PrFe2 [Fd-3m] by DFT-PBEsol (remark: doubtful) => mean atomic volume 14 Å³/atom
NaBaTeF [P4/nmm] by N12 => GH 17.04 GPa, Young's modulus E in the Hill approximation 43.59 GPa, c11 61.46 GPa, c12 16.31 GPa, c13 25.21 GPa
chalcopyrite CuGaTe2, +2% uniaxial strain along [100] by hybrid DFT (HSE06) => mean atomic volume 28 Å³/atom
HgMoO4 [C2/c], +2.4% biaxial strain in the (100) plane, other dimensions held by DFT (r2SCAN) => average nearest-neighbor distance 1.852 Å, shortest bond length from Mo to its first coordination sphere 1.718 Å, maximum first-shell Mo–neighbour separation r_max 1.953 Å
ZnGeN2 [R-3m] by LDA (VWN) => electron band mass 0.45 m0
TaNb3Se2 (tantalum niobium selenide) [P4mm], -1.5% biaxial strain in the (001) plane by rVV10 => min. optical phonon freq. at Γ (imag. as negative) 48.83 cm⁻¹
LiTaF6 (lithium tantalum fluoride) [C2/m] by TASK (remark: doubtful) => electron band mass 8.86 m0
FrRbK2OI2 [I4mm] by N12 => electron band mass 0.33 m0
PbCd4Se5 [Imm2] by PBEsol+D3(BJ) (remark: doubtful: it includes the strain energy of another functional's geometry) => ΔEf -0.4 eV/atom
AgCu2GaO4 (silver copper gallium oxide) [I-42m] by LAK => theoretical bandgap 0.3 eV
ScGe2SbSe5 [Cm] by hybrid DFT (HSE06) => ρ_calc 5.039 g/cm3, average nearest-neighbor distance 2.588 Å, cell length a 12.76 Å, unit-cell parameter b 5.619 Å, c-axis length 9.132 Å, lattice angle β of the conventional cell 134.7 °
hcp Ni, +4.5% shear strain between [1-100] and [11-20] by DFT (r2SCAN) => theoretical bandgap 0.0 eV; vs experiment: unstrained Ni (Fm-3m): band gap = 0 eV (a metal, no gap)
NbZrCN [R3m] by PET-OMat-S (machine-learned potential) (remark: without LO-TO splitting) => highest-frequency Γ mode without LO–TO splitting 602 cm⁻¹
Cd4TaNbN6 [C2] by hybrid DFT (HSE06) => Debye temperature derived from elastic moduli 297.3 K
Ba5SSe4 [Immm], +0.8% uniaxial strain along [010] by DD-RSH-CAM => theoretical smallest valence-to-conduction band gap at the same k-point 3.572 eV
Ba2LuPO6 [Fm-3m], +1.6% biaxial strain in the (001) plane, other dimensions held by DFT (r2SCAN) => static dielectric constant κ 26